First-principles data

α-cristobalite SiO$_2$(101) surface with 2.4 OSi(CH3)3 and 2.4 OH groups per nm², C atom (in C2H6N; bonded to 3 H and N; C-N 1.46 Å; one of 2 alike) of reacted Sn(NMe2)4 (split into C4H12N2Sn (with no bond to the surface), C2H6N (on Si) and C3H9N (with CH3 from the slab, with no bond to the surface)), coverage 0.61 per nm² by PBEsol ΔSCF on r2SCAN+rVV10 geometries (remark: not checked against measurements; one of several forms of this termination; other products may be lower) -> C 1s core-electron binding energy shift (ΔCEBE) relative to C attached to 3 H and one N in gaseous Sn(N(CH3)2)4 -0.30 eV
Ru(0001) slab with H adatoms in threefold fcc sites at full monolayer coverage, C atom (in C3H7O; bonded to 3 H and C; one of 2 alike) of reacted acetone (turned into C3H7O (with H from the slab, on Ru)), coverage 0.99 per nm² by PBEsol ΔSCF on r2SCAN+rVV10 geometries (remark: not checked against measurements; other products may be lower; the hole is probably overscreened in this small cell) -> core-level C 1s binding-energy shift (relative to C bonded to 3 H and C in gaseous acetone, after adding the adsorbate-free surface's work function) -1.38 eV